Computed values

* monoclinic (P21/c) HfO2 with Pr on 12.5% of the cation sites and compensating vacancies on 3.12% of the O sites, stress-free, one quasi-random Hf28Pr4O62 cell: HSE06 on r2SCAN+rVV10 geometries (remark: not checked against measurements; the polar phase is strongly distorted; 4f levels left out) shift of the highest occupied level from its position in the polar Pca2_1 phase, using anion alignment -0.08 eV, ΔE_CBM vs polar Pca21 phase (anion alignment) -0.35 eV
* (Zn, Mo):ZrO2, antipolar orthorhombic Pbca, Zn/(all cations) = 6.25%, Mo/(all cations) = 6.25%, relaxed lattice parameters and positions (zero stress), one Zr28Zn2Mo2O64 SQS, no configurational averaging: HSE06 on r2SCAN+rVV10 geometries (remark: not checked against measurements) shift of the highest occupied level from its position in the polar Pca2_1 phase, using anion alignment -0.01 eV, ΔE_CBM vs polar Pca21 phase (anion alignment) -0.06 eV